Calculated properties

| Formula | Space group | System | Method | Remark | Result |
|---|---|---|---|---|---|
| (3 NH₂ + 1 NH₃) per 4 top Al atoms on AlN(0001) | - | reaction N-H* + Ru(EtCp)2 → N-Ru(EtCp)* + EtCpH (Ru(EtCp)2 = bis(ethylcyclopentadienyl)ruthenium), lateral cell area: 1.00 nm² | optB88-vdW//r2SCAN+rVV10 | not checked against measurements; the gaseous product is hardly bound there; the polar slab has an unscreened field | energy change of reaction from isolated reactants to adsorbed products 2.28 eV |
| amorphous SiO₂ with 4.1 OH/nm² | - | reaction O-H* + Hf(MeCp)2Me(OMe) → O-Hf(MeCp)2(OMe)* + CH4 (Hf(MeCp)2Me(OMe) = methoxo(methyl)bis(methylcyclopentadienyl)hafnium) at a full inhibitor layer of (dimethylamino)trimethylsilane (bound by SiMe3(NMe2) + H* → SiC3H9* + C2H7N; 2.8 per nm²), less one molecule per cell,, 10 Pa gas pressure, 1.45 nm² cell | transition-state theory on ωB97M-V//r2SCAN+rVV10 | not checked against measurements; one patch of a glass that a learned potential made; the slab has a lower form; with estimated vibrations | lg(k/s⁻¹) for the reaction starting from the adsorbed state, 250 °C -1.4 |
| SiO2 on the polar faces of 4H-SiC (model 2) | - | Si dangling bond (backed by three C) (charge -1; 0.5 Å into the 4H-SiC from the interface at the Si face (0001) of 4H-SiC; nearest its centre are Si at 0.0 Å, C at 2.0 Å and C at 2.0 Å) in a stack | PBEsol on HSE06 geometries | atoms' shifts narrowly missed their lab check; one small model of the interface | initial-state contribution to the defect-induced Si 2p binding-energy shift of an atom 0.0 Å from the defect's center -1.32 eV; initial-state ΔBE(C 1s) due to the defect (single atom, lower ΔBE of 2 site types 2.0 Å from defect center) -0.73 eV; average initial-state C 1s BE shift due to the defect for the 2 atoms in the higher-valued of 2 groups 2.0 Å from its center -0.63 eV; mean initial-state Si 2p core-level shift (CLS) in binding energy due to the defect for 2 atoms at 3.0 Å from its centre -0.53 eV; mean defect-induced chemical shift of the silicon 2p binding energy (initial state, 3 atoms, lower-valued of 2 environments at 3.1 Å from the defect centre) -0.50 eV; defect-induced Si 2p XPS binding energy shift in the initial-state approximation for the one atom of the higher-valued of 2 types located 3.1 Å from the center of the defect -0.46 eV |
| isolated Fe⁰–Bi⁰ atom pair | - | μ < 0 if Bi is δ−, lowest-energy electronic solution found | scalar-relativistic r2SCAN | - | μ(R = 2.4 Å) -2.67 D |
| HfF₄(100) surface | - | reaction Hf(SCH3)2* + F* + CH3SH(g) → Hf(SCH3)3* + HF(g) at a top Hf atom (originally bonded to 6 F), lateral cell area of 1.52 nm² | HSE06-D3(BJ)//r2SCAN+rVV10 | not checked against measurements; a state may be metastable | ligand uptake energy (negative = exothermic) 0.69 eV |
| bare (110)-oriented molybdenum surface | - | surface Mo atom (bonded to H and 10 Mo, and to C of the adsorbate; level with the adsorbate-free surface's top heavy atom) beside reacted SiMe3(NMe2) (split into C4H12NSi (on Mo) and CH3 (on Mo)), adsorbate coverage of 0.89 per nm² | r2SCAN on r2SCAN+rVV10 geometries | other products may be lower | Bader charge on Mo in the ground state 0.14 e; Mo Bader charge (core-hole state, incl. hole charge) -0.31 e |
| Si-doped β-Ga₂O₃ (C2/m, 1.67% of Ga sites substituted, 6.3×10²⁰ cm⁻³) | - | ordered neutral dopants, site CN = 4 (O neighbors), undoped-host lattice (r2SCAN), w/o SOC | r²SCAN | not checked against measurements | electron–dopant scattering potential (rms matrix element × cell volume) for states 0.56 Å⁻¹ apart and 0.92 eV from the band edge 26 eV Å³ |
| Si₃₆N₂₂C₂₈H₅₄ model of a-SiCN:H at 39 at% H | - | reaction Si-C + HF → Si-F + H-C of one molecule with one Si-C bond, one scissile bond (1.89 Å) chosen for a low-lying product state, attacked Si centre bound to 1 H, 1 N and 2 C, leaving-group C bound to 1 H and 3 Si at 90°, 110° and 146° to the scissile bond | PBE0-D3(BJ) on r2SCAN+rVV10 geometries | the glass is a bond-switching model | theoretical E_LUMO − E_HOMO at Γ for the starting cell without the molecule 5.49 eV; theoretical Γ-point band gap of the supercell in the pre-reaction complex 5.59 eV; theoretical supercell bandgap at the Γ point in the transition state 5.71 eV; theoretical Γ–Γ gap of the periodic cell in the product configuration 5.58 eV |
| the reaction SiF2CH3* → CH3* + SiF2* on Ni/Si-terminated NiSi(111) | - | - | harmonic transition-state theory on RPBE//rev-vdW-DF2 | a stray imaginary mode, so a lower structure may lie near | log10(k_f/s⁻¹) at 200 °C 1.6; log10(k_f/s⁻¹) at 300 °C 3.5; log10(k_f/s⁻¹) at 400 °C 4.9; 300 °C reverse rate constant per site at unit coverages, log10(k/s⁻¹) 0.7 |
| F on O's site in a stack of monoclinic ZrO2(010) between TiN(001) electrodes | - | 2.0 Å from the electrode's outer plane at interface 1, at a site bonded to 1 Ti + 2 Zr, 9.2×10¹³ per cm² | GGA-PBEsol | one site in one model; the oxide holds a little charge at the Fermi level; only its sign was checked against measurements | shift in electron barrier height (positive if the EWF increases) -0.07 eV |
| the aqueous equilibrium [Al(C3H2O4)(H2O)4]⁺ ⇌ [Al(C3H2O4)(OH)(H2O)3] + H⁺ | - | ligand, in any protonation state: malonate | r2SCAN-D4/SMD//B3LYP-D4 with no outer waters and a literature proton hydration energy | the same calculation in ωB97M-V/SMD missed its lab check; the method's mean absolute error on like measurements is 4.0 log units | ionisation constant pKa at 25 °C 2.6 |
| surface reaction H₂O_ads + Cl_ads → HCl_ads + OH_ads on Ru/Si-terminated CsCl-structure RuSi(110) | - | - | rev-vdW-DF2 | not checked against measurements | ΔE of reaction with adsorbates at infinite separation 0.55 eV |
| one Pd atom on free-standing monolayer 1H-MoS2 with two neighbouring empty S columns | - | - | r2SCAN+rVV10 | not checked against measurements | permeation barrier across the sheet, referenced to the landing site 2.58 eV |
| one layer of pseudomorphic Ni on Cu(100) | - | - | r2SCAN+rVV10 | the added element's arrangement is assumed | work function φ 4.86 eV |
| an isolated pair of neutral Sr and Re atoms | - | lowest electronic state found, relative to the separate atoms | scalar-relativistic LDA | not checked against measurements | V(r = 0.35 Å) 9624.4 eV; V(r = 0.4 Å) 6609.6 eV; V(r = 0.45 Å) 4651.4 eV; V(r = 0.5 Å) 3299.0 eV; V(r = 0.6 Å) 1732.7 eV; V(r = 0.7 Å) 986.8 eV |
| gas-phase reaction PbCl4 → PbCl3 + Cl | - | - | CCSD(T)//PBE0-D3(BJ) | - | bond strength as the dissociation enthalpy at T = 298 K 246.9 kJ/mol |
| Si(100)-(2×1), with one F on each dimer atom | - | etch step (*Ge)2SiF2 → the surface without it + SiF2(g) (SiF2 leaving; once the site has reacted with 1 F2; Ge in place of three of the site's Si neighbours), 1.18 nm² cell | HSE06-D3(BJ)//r2SCAN+rVV10 with a ωB97M-V cluster correction | r2SCAN+rVV10 missed its lab check on desorption | E_rxn to the isolated products 2.84 eV; energy to desorb the gaseous product 0.43 eV |
| reaction MoCl2* + H* → MoCl* + HCl* on Mo/Si-terminated tetragonal MoSi2(110) | - | - | harmonic transition-state theory on r2SCAN+rVV10//rev-vdW-DF2 | the same calculation in rev-vdW-DF2 missed its lab check on barriers | log10 of the forward rate constant in s⁻¹ at 200 °C, per site at unit coverages -8.7; log10 of the forward rate constant in s⁻¹ at 300 °C, per site at unit coverages -4.8; log10 of the forward rate constant in s⁻¹ at 400 °C, per site at unit coverages -2.1; 300 °C reverse rate constant per site at unit coverages, log10(k/s⁻¹) 12.8 |
| loss of one H atom from adsorbed N(CH₃)₂ to the Al/Ir-terminated IrAl(110) surface, leaving CH₃NCH₂* and H* | - | - | rev-vdW-DF2 | - | C–H distance in the transition state, breaking bond 1.42 Å; absolute value of the transition-state imaginary frequency, frozen slab 686 cm⁻¹; transition-state net Bader charge of the adsorbate -0.61 e; ZPVE correction to the forward barrier height -0.12 eV |
| the gas-phase dissociative ionization e⁻ + BHCl → BCl⁺ + H + 2 e⁻ | - | - | B2GP-PLYP-D3(BJ)//ωB97X-D3(BJ) | not checked against measurements | thermochemical onset at 0 K 12.50 eV |
| aqueous cleavage of the Ge-H bond of GeH(GeH3)2-H (a cluster model of germanium) by water (helped by F⁻) | - | explicit solvation by 3 extra waters, 1 molar etchant, direct channel, not via an adduct | ωB97M-V/SMD//B3LYP-D4 | this method missed its lab check; ωB97M-V's barriers for Ge and SiGe are far above those from measured etch rates | gas-phase electronic energy term in the Gibbs free energy barrier ΔG‡ at 25 °C 81.6 kJ/mol; solvation contribution to the Gibbs free energy of activation (implicit solvent, 25 °C) 36.4 kJ/mol; ZPE correction to the activation free energy at 25 °C -9.7 kJ/mol; thermal correction to ΔH‡ at 25 °C (ZPE not included) 0.9 kJ/mol; entropic contribution (−TΔS‡) to the Gibbs free energy of activation at 25 °C 51.5 kJ/mol |
| wolfram | Im3̄m | copper on the tungsten sublattice at the γ_us configuration for (110) slip by 1/2[11̄1] | r²SCAN | - | QTAIM charge of Cu in the site adjacent to the fault plane -0.31 e; nearest-neighbour distance of Cu at the site closest to the fault plane 2.692 Å; Bader charge of Cu far from the fault -0.23 e; Cu nearest-neighbour distance far from the fault plane 2.746 Å; relaxation volume far from the fault -3.0 Å3 |
| disilicon dinitride oxide | - | O PKA, 200-atom sinoite supercell with a > b > c at 0 K, struck atom 2-fold coordinated by Si, momentum directed away from a bond partner and tilted approx. 3° from that bond, at 29° to the direction of a bonded atom and 99° to the c axis, initial line of flight passing 0.5 Å from the N atom 2.7 Å ahead | r2SCAN molecular dynamics | this method missed its lab check in oxides; from the kinematics of one head-on collision with a free atom | threshold H ion energy for any lasting displacement damage 88.3 eV; threshold He ion energy for any lasting displacement damage 30.8 eV; threshold B ion energy for any lasting displacement damage 20.5 eV; threshold F ion energy for any lasting displacement damage 19.8 eV; threshold Ar ion energy for any lasting displacement damage 24.1 eV; threshold As ion energy for any lasting displacement damage 34.0 eV |
| amorphous WO3 with 4.1 OH per nm² (a model of tungsten's native oxide) | - | reaction O-H* + Hf(NMe2)4 → O-Hf(NMe2)3* + HNMe2 (Hf(NMe2)4 = tetrakis(dimethylamido)hafnium) at a full inhibitor layer of acetic acid (bound by AcOH + OH* → C2H3O2* + H2O; 3.4 per nm²), 1.46 nm² cell, gas at 10 Pa | transition-state theory on rev-vdW-DF2//r2SCAN+rVV10 | not checked against measurements; from a constrained structure, not a true saddle; may be too low, as electrons probably enter the slab's coarsely sampled conduction band; one patch of a glass that a learned potential made; the true top may be higher; with estimated vibrations | log10 of net reaction events per site per second at 150 °C, disregarding competing reactions 0.0; log10 of net reaction events per site per second at 250 °C, disregarding competing reactions -1.0; log10 of net reaction events per site per second at 350 °C, disregarding competing reactions -1.7 |